Computed values

crystal  symmetry  case  method  lattice constant c [Å]  density [g/cm³]  mean distance to the nearest neighbour [Å]  shortest distance from W to its first shell of neighbours [Å]  longest distance from W to its first shell of neighbours [Å]  mean transverse strain [%]
hexagonal Mo3WN4  P-6m2  +0.8% uniaxial strain parallel to [11-20]  r²SCAN  2.851  10.78  2.160  2.164  2.170  -0.178